Calculated properties

formula  space group  case  method  result
GeLiPd  P6₃/mmc  spin-orbit: if heavy  isotropic Eliashberg theory in r2SCAN  r2SCAN superconducting transition temperature from isotropic Eliashberg theory including any spin-orbit correction 4.3 K
HfRhSi  P-62m  spin-orbit: if heavy  Eliashberg theory (on r2SCAN's linear response, with PBEsol's spin-orbit correction)  r2SCAN superconducting transition temperature from isotropic Eliashberg theory including any spin-orbit correction 1.3 K; anisotropic Eliashberg Tc (r2SCAN, with any spin-orbit correction) 1.6 K; electron-phonon coupling strength from r²SCAN with any correction for spin-orbit interaction 0.51; logarithmic average phonon frequency ω_log in r2SCAN, including any spin-orbit correction 15.4 meV; Sommerfeld constant from r2SCAN with any spin-orbit coupling correction included 6.08 mJ/(mol K²); clean-limit London penetration depth (r2SCAN, with any spin-orbit correction) 86 nm
Ni2Al3Si  R3m  spin-orbit: if heavy  isotropic Eliashberg theory in r2SCAN  r2SCAN superconducting transition temperature from isotropic Eliashberg theory including any spin-orbit correction 0.2 K
Ge₂Te₃  P-31m  spin-orbit: if heavy  Eliashberg theory (on r2SCAN's linear response, with PBEsol's spin-orbit correction)  r2SCAN superconducting transition temperature from isotropic Eliashberg theory including any spin-orbit correction 1.5 K; anisotropic Eliashberg Tc (r2SCAN, with any spin-orbit correction) 1.7 K; λe-ph 0.61; electron-phonon-coupling-weighted log-average phonon energy 8.5 meV; Sommerfeld constant from r2SCAN with any spin-orbit coupling correction included 9.86 mJ/(mol K²); clean-limit London penetration depth (r2SCAN, with any spin-orbit correction) 107 nm
Ti4NbC3N2  R-3m  spin-orbit: if heavy  isotropic Eliashberg theory in r2SCAN  r2SCAN superconducting transition temperature from isotropic Eliashberg theory including any spin-orbit correction 1.7 K
AlNiSi  P4₂/mmc  spin-orbit: if heavy  isotropic Eliashberg theory in r2SCAN  r2SCAN superconducting transition temperature from isotropic Eliashberg theory including any spin-orbit correction 0.0 K
Ac4OsCI2  P-3m1  spin-orbit: if heavy  Eliashberg theory (on r2SCAN's linear response, with PBEsol's spin-orbit correction)  r2SCAN superconducting transition temperature from isotropic Eliashberg theory including any spin-orbit correction 0.5 K; anisotropic Eliashberg Tc (r2SCAN, with any spin-orbit correction) 0.9 K; electron-phonon coupling strength from r²SCAN with any correction for spin-orbit interaction 0.47; logarithmic average phonon frequency ω_log in r2SCAN, including any spin-orbit correction 10.3 meV; Sommerfeld constant from r2SCAN with any spin-orbit coupling correction included 11.03 mJ/(mol K²); clean-limit London penetration depth (r2SCAN, with any spin-orbit correction) 91 nm
YB2C2  Pbam  spin-orbit: if heavy  isotropic Eliashberg theory in r2SCAN  r2SCAN superconducting transition temperature from isotropic Eliashberg theory including any spin-orbit correction 0.2 K